crystal & space group & case & theory & planar fault energy [mJ/m²] \\
\hline
silicon carbide & P6$_{3}$mc & (3,1) single Shockley-type stacking fault on (0001), 4H, Zhdanov sequence along the outward normal of the Si face & r2SCAN with an RPA correction & 12.4 \\